First-principles data

## Y<sub>3</sub>RhPt<sub>2</sub> (#65)
r2SCAN results
interband ε<sub>2</sub> at 0.5 eV: 41
interband ε<sub>2</sub> at 0.75 eV: 21
interband ε<sub>2</sub> at 1 eV: 13
interband ε<sub>2</sub> at 1.25 eV: 11
interband ε<sub>2</sub> at 1.5 eV: 11
interband ε<sub>2</sub> at 2 eV: 9.3

## Sr<sub>2</sub>Mn<sub>2</sub>OSe<sub>2</sub>F<sub>2</sub> (#139)
r2SCAN results
principal EFG component V<sub>zz</sub> at the Sr site: 2.51 ×10²¹ V/m²
quadrupole asymmetry parameter for strontium: 0.00
magnitude of C<sub>Q</sub>(Sr): 18.5 MHz
max. NQR freq. (Sr): 3.09 MHz
principal EFG component V<sub>zz</sub> at the Mn site: -7.93 ×10²¹ V/m²
quadrupole asymmetry parameter for manganese: 0.03

## C34H32CoN6O6 (P-1)
r²SCAN+rVV10 results
K/μ: 2.48
longitudinal sound velocity: 4.24 km s⁻¹
shear sound velocity: 2.17 km s⁻¹
Debye velocity: 2.43 km s⁻¹
T<sub>D</sub>: 345 K
minimum lattice thermal conductivity: 1.1 W/mK

## Y<sub>7</sub>AuS<sub>5</sub> (#63)
r2SCAN results
average Y Bader charge: 1.61 e
average Au Bader charge: -2.67 e
average S Bader charge: -1.73 e

## Ca<sub>2</sub>Cu<sub>4</sub>GaSn<sub>3</sub> (#115)
r2SCAN results
minimum copper–tin bond distance d<sub>min</sub>: 2.55 angstrom
minimum copper–gallium bond distance d<sub>min</sub>: 2.57 angstrom
minimum calcium–tin bond distance d<sub>min</sub>: 3.29 angstrom

## Sr<sub>3</sub>In<sub>2</sub>Sn<sub>4</sub> (#12)
r2SCAN results
elastic tensor component C<sub>44</sub>: 14.9 GPa
elastic tensor component C<sub>55</sub>: 19.7 GPa
elastic tensor component C<sub>66</sub>: 29.4 GPa
elastic tensor component C<sub>15</sub>: -0.3 GPa
elastic tensor component C<sub>25</sub>: -4.8 GPa
elastic tensor component C<sub>35</sub>: -5.1 GPa

## Ca2LuTaO6 (P21/c)
r2SCAN results
bandgap (r2SCAN, SOC not included): 4.42 eV

## MgNbRuIn (#216)
r2SCAN results
bulk modulus B<sub>0</sub>: 152 GPa